First-principles data

- elementary step CH<sub>3</sub>CH<sub>2</sub>OH* → CH<sub>3</sub>CH<sub>2</sub>O* + H* on CO-covered Mo(110) with 10.7 preadsorbed CO per nm², slab cell with a surface area of 1.12 nm²: r2SCAN+rVV10//rev-vdW-DF2 (remark: the same calculation in rev-vdW-DF2 missed its lab check on clean surfaces' barriers; any barrier to entering the layer is left out) energy of the transition state relative to the gas-phase reactant -0.32 eV
- 4H-SiC (P63mc), Sc on Si's site next to Si on C's site, 4H polytype, charge 0, spin 1/2, on the quasi-cubic site of C and the quasi-cubic site of Si, about C3v symmetry, nucleus: Si with 4 C at 1.90 Å, 3.22 Å from the atom with the most spin: HSE06 (remark: the isotropic part lacks core polarization) principal ²⁹Si hyperfine value (smallest in size) -25.6 MHz, principal ²⁹Si hyperfine value (middle in size) -25.6 MHz, principal ²⁹Si hyperfine value (largest in size) -26.7 MHz